Simulation summary

cubic Ge2MgSr3 (Pn-3m); PET-OMAD-S (machine-learned potential) (remark: doubtful: the cell and its end members may not have kept one structure); energy of mixing ΔE_mix (reference states: Mg2Ge and Sr2Ge, both in space group Fm-3m) 81.43 meV/atom
tetragonal Li2O4PTl (I-42m); SevenNet-0 (machine-learned potential); heat of formation -2.04 eV per atom
trigonal Pt3Se10SnZr (P3m1), under an applied pressure of 1.5 GPa; rVV10; lowest optical-branch frequency at the BZ center (negative for an imaginary mode) 19.79 cm⁻¹
ScIr2Ga (Fm-3m), -1% biaxial strain in the (110) plane; DFT-r2SCAN (remark: without LO-TO splitting); maximum zone-center phonon frequency (no LO-TO splitting) 301 cm⁻¹